[HSE] α-cristobalite SiO2, (001) slab, film 7.0 angstroms in thickness: valence band maximum below the vacuum level = 9.29 eV [lab value: SiO2 (amorphous): ionisation energy = 9.4 eV]
[HSE] RbCdInI4Br2 in C2: average volume per atom = 43.3 A^3/atom
[r²SCAN] L12 FePd3 in Pm-3m, Zn_Pd center, substitution level 1/24: a-axis length = 3.857 Å, doped-site bond distance d_avg, averaged over the 12 nearest neighbours = 2.711 Å, relative change in volume per atom = -0.273 %
[MACE-MPA-0 (machine-learned potential)] Pd5Zn6 in C2/m, Pt_Pd center (site 3 of 3), substitution level 1/15: substitution energy = -0.03 eV
[HSE] Sr2MgBi2 in Cmc2_1, (110) slab, film 4.7 angstroms in thickness: average nearest-neighbor distance ⟨dNN⟩ = 3.021 Å, z_max − z_min of the slab's atomic positions = 4.076 Å, minimum distance between any two atoms = 2.847 Å
[LDA] Cs2CO3 in P2_1/c, V_O⁰ center (site 2 of 3), 24-atom host supercell: calculated max. energy gap near EF = 1.661 eV, calculated electronic gap between occupied and empty levels = 1.661 eV
[HSE] SrRh6As4 in P-6m2, V_Rh⁰ center (11-fold site), 33-atom simulation cell, with respect to the elemental phases (remark: doubtful: it includes the strain energy of another functional's geometry): ΔEf = 1.54 eV
[HSE] Pb2SnSSe2 in Imm2, (010) slab, film 12.0 angstroms in thickness: calculated Eg (direct) = 1.535 eV
[r²SCAN] SrPdF6 in R-3, V_Sr⁰ center, 32-atom simulation cell, with respect to the elemental phases: ΔEf = 13.76 eV
[r2SCAN+D3(BJ)] Ca3Sb2S4Te2 in C2/m, V_Ca⁰ center (site 1 of 2), 33-atom simulation cell, with respect to the elemental phases: ΔEf = 6.95 eV
[WC] Ga6Al2P2SiSb5 in Amm2, well-separated dopants: calculated electronic gap between occupied and empty levels = 0.000 eV
[HISS] NbW4Mo2 in Fmm2: calculated VBM–CBM gap = 0.00 eV
[HSE] Rh4CoAl5 in P4/mmm, (110) slab, film 8.3 angstroms in thickness: magnetic moment per atom = 0.11 Bohr magnetons per atom
[GGA-PBEsol] Cu3V2O8 in P21/c, Fe substituting for Cu (site 2 of 2), 1 in 6 (remark: not the ground state; doubtful: the moment doesn't fit the electron count, so bands are partly filled on this k-mesh): DOS within ~0.4 eV of EF = 0.308 states/eV per atom, spin polarization near the Fermi level = -44.48 %, total magnetization of the cell = 8.823 μ_B, maximum spin magnetic moment on a single atom = 3.646 μ_B
[HISS] MgTiCu4In2 in P4/mmm, Pd_Cu center, substitution level 1/16: DOS within ~0.4 eV of EF = 0.270 states/eV per atom
[r²SCAN] Au3Cu2Zn3 in P-62m, (10-10) slab, film 12.1 angstroms in thickness: average nearest-neighbor distance ⟨dNN⟩ = 2.562 Å, z_max − z_min of the slab's atomic positions = 10.16 Å, minimum distance between any two atoms = 2.490 Å